DFT results

[PBE] monoclinic GeO8Si2Zr in P2/m, monoclinic: cell volume per atom = 9.7 Å3/atom
[MACE-MPA-0 (machine-learned potential)] tetragonal AlNbO6Pb2 in P4/mmm, tetragonal, +3.6% biaxial strain parallel to (110): cell volume per atom = 13.4 Å3/atom